DFT results

1. initially clean β-Si3N4(10-10) with 3.0 N/nm² replaced by F (3 F per N), surface unit cell of 1.32 nm²: HSE06//r2SCAN+rVV10 (remark: a rebuilt layer, which a real surface needn't reach) VBM of the upper half of the slab vs. vacuum -7.62 eV, lowest empty level of the top half of the slab, measured from vacuum -2.54 eV
2. AlN(10-10), with one NH2 on each top Al and one H on each top N, after replacing 1.1 NH2 per nm² by Cl, 0.93 nm² cell: r2SCAN+rVV10 VBM of the upper half of the slab vs. vacuum -5.60 eV, lowest empty level of the top half of the slab, measured from vacuum -1.21 eV
3. silicon (100) surface, initially bare with p(2×2) buckled dimers, with 1.7 × 10¹⁴ Br atoms/cm² adsorbed, surface unit cell of 1.18 nm²: HSE06//r2SCAN+rVV10 (remark: r2SCAN+rVV10 missed its lab check on level shifts) VBM of the upper half of the slab vs. vacuum -5.75 eV, lowest empty level of the top half of the slab, measured from vacuum -4.84 eV